1. protolysis reaction TaBr5(g) + CH3CH(CH3)OH(g) → Ta(CH3CH(CH3)O)Br4(g) + HBr(g): ωB97X-D3(BJ) S(TS) − S(separated reactants) at 298 K and 1 bar on the singlet spin surface -177.7 J/(mol K), change in zero-point energy on going from the free reactants to the singlet transition state -11.4 kJ/mol